An O atom (bonded to C and Hf, and to Si of the surface) of intact adsorbed Hf(OMe)4 on amorphous Si₃N₄ with NH₂ and NH surface densities of 4.3 and 4.3 nm⁻², respectively (coverage 0.86 per nm²) was studied in PBEsol ΔSCF on r²SCAN+rVV10 geometries (remark: its lab check passed, but had no case like this; one small patch, and a learned potential made the glass; the surface is metastable, as it has a lower form), where its O 1s core-level binding energy (CLBE, from the surface's pre-adsorption vacuum level, aligned to one measured peak) equals 536.17 eV. An O atom (bonded to 3 Hf at 2.04 to 2.33 Å and 1 W at 2.06 Å; 2.1 Å into the monoclinic HfO2(010) from the electrode's outer plane) in a stack of monoclinic HfO2(010) between W(110) electrodes was studied in PBEsol ΔSCF on r²SCAN geometries (remark: atoms' shifts narrowly missed their lab check; one small model of the interface; the oxide's binding energies are probably too high), where its O 1s core-electron binding energy (CEBE) from the Fermi level, with one-line calibration to experiment equals 530.98 eV.